Calculated properties

* amorphous InGaZnO4 (cooled at 270 K/ps), O atom (bonded to 3 In and 1 Zn; 2.83 Å from the defect) at an O vacancy (charge +2; the missing O was bonded to 2 In and 2 Zn; nearest metals In at 2.4 Å, Zn at 2.4 Å, In at 2.4 Å, Zn at 2.5 Å and Zn at 3.2 Å): HSE06 on r2SCAN geometries (remark: such values missed their lab check; a learned potential made the glass) C_Q (e²qQ/h) of ¹⁷O -2.81 MHz